* hydroxylated (-111) facet of m-HfO<sub>2</sub> bearing 2.3 terminal and 2.3 bridging OH groups plus 2.3 adsorbed H<sub>2</sub>O per nm², surface Hf atom (bonded to 8 O; 2.1 Å below the adsorbate-free surface's top heavy atom) beside reacted F2 (split into 2 × F (on Hf)), at a coverage of 0.76/nm²: PBEsol ΔSCF on r2SCAN+rVV10 geometries (remark: its lab check passed, but had no case like this; its calibration, in a metal, may not carry over; other products may be lower; less sure for a transition metal in a compound) Hf 4f7/2 core ionization energy (relative to the vacuum level of the surface with no adsorbate, calibrated using one experimental peak) 20.66 eV